## TiVFeCo (space group F-43m), +1.6% biaxial strain in the (001) plane
TPSS results
density of electronic states g(E) within roughly 0.2 eV on either side of the Fermi level: 0.902 states/eV per atom
average band velocity magnitude at EF: 2.236 10⁵ m/s
spin polarization near the Fermi level: 64.86 %
max. atomic spin moment ms: 1.175 Bohr magnetons

## Ge7Si2C (space group R3m, no. 160), at 12 GPa
WC results
density of electronic states g(E) within roughly 0.2 eV on either side of the Fermi level: 0.102 states/eV per atom

## InCu5 (space group P-3m1), on the lattice of AgCu5
PBEsol results
density of electronic states g(E) within roughly 0.2 eV on either side of the Fermi level: 0.273 states/eV per atom

## BaRh2Bi2 (space group I4/mmm, no. 139)
r2SCAN results
density of electronic states g(E) within roughly 0.2 eV on either side of the Fermi level: 0.953 states/eV per atom

## Ti2Co3Rh3 (space group R-3m)
r2SCAN results
density of electronic states g(E) within roughly 0.2 eV on either side of the Fermi level: 0.983 states/eV per atom

## CaRhSe3 (space group Cmcm, no. 63), +2% biaxial strain in the (001) plane, other dimensions held
r2SCAN results
density of electronic states g(E) within roughly 0.2 eV on either side of the Fermi level: 0.581 states/eV per atom
strain-induced change in total energy: 7.668 meV atom⁻¹
average in-plane normal stress (+ tensile, − compressive): 2.836 GPa

## Sc2BiS (space group R-3m, no. 166)
HSE06 results
density of electronic states g(E) within roughly 0.2 eV on either side of the Fermi level: 0.403 states/eV per atom
average band velocity magnitude at EF: 5.520 10⁵ m/s

## MgNi2Al (space group P4/mmm)
TM results
density of electronic states g(E) within roughly 0.2 eV on either side of the Fermi level: 0.529 states/eV per atom
average band velocity magnitude at EF: 4.653 10⁵ m/s

## 1T-PdSe2
BLYP results
density of electronic states g(E) within roughly 0.2 eV on either side of the Fermi level: 0.417 states/eV per atom
average band velocity magnitude at EF: 5.734 10⁵ m/s

## C40 TaSi2 (space group P6_422, no. 181), -1% uniaxial strain along [11-20]
r2SCAN results
density of electronic states g(E) within roughly 0.2 eV on either side of the Fermi level: 0.334 states/eV per atom
strain-induced change in total energy: 1.714 meV atom⁻¹
uniaxial stress σ (positive in tension): -3.771 GPa

## CaAg2Ge2 (space group I4/mmm, no. 139), +4.5% biaxial strain in the (001) plane
HSE06 results
density of electronic states g(E) within roughly 0.2 eV on either side of the Fermi level: 0.271 states/eV per atom

## RhCo3Al4 (space group P4/mmm, no. 123), +2.25% uniaxial strain along [001], other dimensions held
r2SCAN results
density of electronic states g(E) within roughly 0.2 eV on either side of the Fermi level: 0.478 states/eV per atom
uniaxial stress σ (positive in tension): 7.082 GPa

## HfCo6Sn (space group P4/mmm, no. 123)
PBEsol+SOC results
density of electronic states g(E) within roughly 0.2 eV on either side of the Fermi level: 1.440 states/eV per atom
max. atomic spin moment ms: 1.169 Bohr magnetons
maximum absolute site-resolved orbital moment m_orb: 0.087 Bohr magnetons

## Rb2VBr5 (space group I4mm, no. 107), -0.8% uniaxial strain along [001]
mBEEF results
remark: doubtful: the average over energy may be far from the value at the Fermi level itself, and can even change the other way
density of electronic states g(E) within roughly 0.2 eV on either side of the Fermi level: 0.697 states/eV per atom

## Hf2VSe3Te3 (space group P3m1), on the lattice of Hf2TaSe3Te3
HSE06 results
density of electronic states g(E) within roughly 0.2 eV on either side of the Fermi level: 0.150 states/eV per atom
spin polarization near the Fermi level: 27.60 %
max. atomic spin moment ms: 1.834 Bohr magnetons

## AuAl8 (space group I4/mmm), -1.5% biaxial strain in the (100) plane
WC results
density of electronic states g(E) within roughly 0.2 eV on either side of the Fermi level: 0.328 states/eV per atom

## Ag3POTe3 (space group Cm, no. 8)
PBEsol results
density of electronic states g(E) within roughly 0.2 eV on either side of the Fermi level: 0.028 states/eV per atom

## Ti2Ni4ZnAl (space group P-3m1, no. 164), -3.6% uniaxial strain along [1-100], other dimensions held
HSE06 results
density of electronic states g(E) within roughly 0.2 eV on either side of the Fermi level: 0.583 states/eV per atom
strain-induced change in total energy: 13.26 meV atom⁻¹
uniaxial stress σ (positive in tension): -9.770 GPa

## IrNiCuAl2 (space group P3m1, no. 156), at 3 GPa
TM results
density of electronic states g(E) within roughly 0.2 eV on either side of the Fermi level: 0.454 states/eV per atom

## Ga5As2Sb3 (space group R3m), +0.75% biaxial strain in the (0001) plane
PBEsol results
density of electronic states g(E) within roughly 0.2 eV on either side of the Fermi level: 0.041 states/eV per atom
strain-induced change in total energy: 1.029 meV atom⁻¹
average in-plane normal stress (+ tensile, − compressive): 0.919 GPa

## Rh4AuPb3 (space group P4/mmm, no. 123)
LDA results
density of electronic states g(E) within roughly 0.2 eV on either side of the Fermi level: 0.427 states/eV per atom

## L12 Pt3Sn
PBEsol results
density of electronic states g(E) within roughly 0.2 eV on either side of the Fermi level: 0.305 states/eV per atom
average band velocity magnitude at EF: 3.077 10⁵ m/s

## Re5Ag3 (space group Cmm2, no. 35)
r2SCAN+SOC results
density of electronic states g(E) within roughly 0.2 eV on either side of the Fermi level: 0.736 states/eV per atom

## V2MoNi (space group P4/mmm, no. 123), at 6 GPa
v2-sregTM results
density of electronic states g(E) within roughly 0.2 eV on either side of the Fermi level: 1.243 states/eV per atom
average band velocity magnitude at EF: 2.433 10⁵ m/s

## Ti3Te (space group Pm-3n), -1% uniaxial strain along [001]
HSE06 results
density of electronic states g(E) within roughly 0.2 eV on either side of the Fermi level: 1.146 states/eV per atom
strain-induced change in total energy: -0.324 meV atom⁻¹
uniaxial stress σ (positive in tension): 0.552 GPa

## Mg3Cu4In (space group I4/mmm, no. 139)
LDA results
density of electronic states g(E) within roughly 0.2 eV on either side of the Fermi level: 0.216 states/eV per atom

## ZrPdAuPb (space group F-43m, no. 216)
WC results
density of electronic states g(E) within roughly 0.2 eV on either side of the Fermi level: 0.428 states/eV per atom
average band velocity magnitude at EF: 6.617 10⁵ m/s

## WTa2S4Se2 (space group P-6m2, no. 187)
HSE06+D3(BJ) results
density of electronic states g(E) within roughly 0.2 eV on either side of the Fermi level: 0.434 states/eV per atom

## CoAu2CuIn (space group P3m1)
PBEsol results
density of electronic states g(E) within roughly 0.2 eV on either side of the Fermi level: 0.871 states/eV per atom
spin polarization near the Fermi level: -47.35 %
max. atomic spin moment ms: 1.129 Bohr magnetons

## VNi (space group Pm-3m, no. 221)
PBEsol results
density of electronic states g(E) within roughly 0.2 eV on either side of the Fermi level: 1.715 states/eV per atom
average band velocity magnitude at EF: 2.627 10⁵ m/s
spin polarization near the Fermi level: 7.01 %
max. atomic spin moment ms: 0.732 Bohr magnetons

## TiMnGaC (space group P-6m2, no. 187)
PBEsol results
density of electronic states g(E) within roughly 0.2 eV on either side of the Fermi level: 0.585 states/eV per atom
spin polarization near the Fermi level: -28.88 %
max. atomic spin moment ms: 1.101 Bohr magnetons
magnetocrystalline anisotropy energy (positive for an easy axis): -0.034 meV atom⁻¹
MAE per unit volume (positive for easy-axis anisotropy): -0.463 MJ/m³
orbital magnetic moment of the most magnetic element: 0.000 Bohr magnetons

## BaNbF6 (space group Fm-3m, no. 225)
rSCAN results
remark: doubtful: the average over energy may be far from the value at the Fermi level itself, and can even change the other way
density of electronic states g(E) within roughly 0.2 eV on either side of the Fermi level: 1.846 states/eV per atom